Computed values

With ωB97M-V//ωB97X-D3(BJ), we obtain for the gas-phase dissociative ionization e⁻ + HfCp(NH2)2 → Hf(NH2)2⁺ + Cp + 2 e⁻ (remark: not checked against measurements) a thermochemical threshold at 0 K of 10.60 eV.